First-principles data

With HSE06, we obtain for the magnesium actinium oxide MgAc₂O₄ (space group I4/mmm) a lowest zone-center optical phonon frequency (negative if imaginary) of 61.22 cm-1.
Calculations on the cadmium antimonide CdSb₂ (space group I4₁22) with r²SCAN yield a lowest zone-center optical phonon frequency (negative if imaginary) of 38.09 cm-1.
With r²SCAN, we obtain for Al₂In₂N₂PAs (space group Pmm2) (under biaxial strain of +2% in the (100) plane, other dimensions fixed) a lowest zone-center optical phonon frequency (negative if imaginary) of 83.59 cm-1.
Calculations on intermetallic Mg₂NbIn (space group P4/mmm) with SOGGA11 yield a lowest zone-center optical phonon frequency (negative if imaginary) of 133.6 cm-1.
With r2SCAN+D3(BJ)-ATM, we obtain for the magnesium silver titanium sulfide MgAg₂TiS₄ (space group I4̄) a lowest zone-center optical phonon frequency (negative if imaginary) of 31.53 cm-1, a one-third of the trace of the high-frequency dielectric tensor of 6.661 and an orientationally averaged refractive index in the long-wavelength limit of 2.581.
With PBEsol, we obtain for AcAg₂BS₄ (space group I222) (-3.6% strain along the [100] axis, no transverse cell relaxation) a lowest zone-center optical phonon frequency (negative if imaginary) of 42.00 cm-1.
With PET-OMAD-S (machine-learned potential), we obtain for CsBiTe2 (space group R-3m) a lowest zone-center optical phonon frequency (negative if imaginary) of 44.17 cm-1, a mean phonon thermal conductivity κ_ph at a temperature of 300 K of 1.135 W/m·K, a lattice thermal conductivity κ_⊥ (normal to c) at 300 K of 1.155 W/m·K, a c-axis κ_lat at 300 K of 1.094 W/m·K and an isotropic average of the lattice thermal conductivity tensor at 300 K in the absence of isotopic disorder of 1.137 W/m·K.
Calculations on the nickel silver nitride Ni₃AgN (space group Pm3̄m) (-3% (001) biaxial strain) with HSE06 yield a lowest zone-center optical phonon frequency (negative if imaginary) of 146.0 cm-1.